Q: What does HSE give for near-interface O interstitial in SiO$_2$/Si(111) (2.5 Å into the Si from interface 2, bonded to 2 Si at charge 0) (remark: one site in one model; shallow levels aren't counted)?
A: The stable charge across the gap of Si is 0.00 e.